c-boron nitride, Cl replacing N (ClN), charge +1, 1 unpaired electron / DFT-PBEsol (remark: rough, as a distortion around the defect is nearly unstable; rough, as it relaxed to another structure than r2SCAN's; that move may be an artifact of one k-point) / on-site force constant of Cl (softest direction): 22.7 eV/Å² / on-site force constant of Cl (intermediate direction): 22.7 eV/Å² / on-site force constant of Cl (stiffest direction): 24.8 eV/Å²
3C-silicon carbide [F-43m, No. 216], Cl interstitial (Clᵢ), charge +1 / DFT (r2SCAN) / on-site force constant of Cl (softest direction): 6.0 eV/Å² / on-site force constant of Cl (intermediate direction): 21.5 eV/Å² / on-site force constant of Cl (stiffest direction): 56.3 eV/Å²